Q: What does PBE+D3(BJ) give for trigonal Sn3S4Se2 (space group P3m1)?
A: The calculated electronic band gap is 0.81 eV.

Q: What does DFT-PBEsol give for hexagonal La2Ni2I (space group P-6m2)?
A: The calculated electronic band gap is 0.00 eV.

Q: What does PBE0 give for AlBi2FeO6 (space group R3)?
A: The calculated electronic band gap is 3.89 eV.

Task: estimate the optB88-vdW result for MnFe2PdNi12 (space group R-3m).
Answer: calculated electronic band gap 0.00 eV